DFT results

formula; symmetry; system; method; remark; result
rhombohedral PdPt₃GeSi₃; R3m; -; r2SCAN meta-GGA; -; density of states within about 0.2 eV of the Fermi energy 0.174 states/eV per atom
cubic IrRh₇; Fm3̄m; -; r2SCAN meta-GGA; -; "Voigt-Reuss-Hill Poisson ratio ν_VRH 0.252; polycrystalline longitudinal sound velocity 6.200 km/s; polycrystalline shear wave velocity 3.569 km/s; elastic Debye temperature θ_D 492.3 K"
monoclinic Sr₂Ti₂SnO₈; C2/m; on the lattice of Ca2Ti2SnO8; HSE06 hybrid DFT; -; computed E_gap 4.6 eV
monoclinic C₁₆H₂₈CuN₂O₂; C2/c; -1.5% biaxial strain in the (100) plane; r2SCAN+D4; doubtful; harmonic average of the effective mass of holes over crystal directions 5.885 m₀